Calculated properties

| Formula | Symmetry | System | Theory | Remark | Result |
|---|---|---|---|---|---|
| Ni2In-type MnNiSi | - | - | DFT-r2SCAN | doubtful | orbital contribution to the magnetic moment of the most magnetic element 0.005 μB |
| inverse Heusler Mn2CoGe | F-43m | -0.75% biaxial strain in the (001) plane | DFT (LDA) | - | orbital contribution to the magnetic moment of the most magnetic element 0.013 μB; strain energy per atom 0.668 meV atom⁻¹; ⟨σ_∥⟩ (tension positive) -1.409 GPa |
| CoPdNi | No. 44 | -0.8% biaxial strain in the (001) plane | DFT-PBEsol | - | orbital contribution to the magnetic moment of the most magnetic element 0.079 μB; strain energy per atom 1.772 meV atom⁻¹; ⟨σ_∥⟩ (tension positive) -2.942 GPa |
| Co2PtPd | No. 47 | on the lattice of Co2PtCu | SOGGA | - | orbital contribution to the magnetic moment of the most magnetic element 0.062 μB |